Simulation summary

With GGA-PBE, we obtain for Hf$_2$O$_8$TiZr (Pmm2) (+3% uniaxial strain along [100]) an energy relative to the unstrained cell of 8.752 meV/atom and a uniaxial stress, positive in tension of 6.994 GPa.